Q: What does r2SCAN meta-GGA give for Al₂C₃ (C2/m, monoclinic) (on the lattice of Mg2C3)?
A: The density of states within about 0.2 eV of the Fermi energy is 0.286 states/eV per atom.

Task: estimate the DFT (PBEsol) result for Ru₄NiAu (P4/mmm, tetragonal).
Answer: density of states within about 0.2 eV of the Fermi energy 1.190 states/eV per atom, electron spin polarization in an energy window around EF -3.78 %, G_Hill 127.3 GPa, aggregate Young's modulus Y (VRH) 329.6 GPa, elastic modulus C11 482.9 GPa and elastic modulus C12 131.2 GPa

Task: estimate the mBEEF result for MgYAu2Hg2 (P-3m1) (on the lattice of MgYAu2Zn2).
Answer: density of states within about 0.2 eV of the Fermi energy 0.374 states/eV per atom

Q: What does optB88-vdW give for Y₆AlSn (P4/mmm, tetragonal)?
A: The density of states within about 0.2 eV of the Fermi energy is 1.264 states/eV per atom.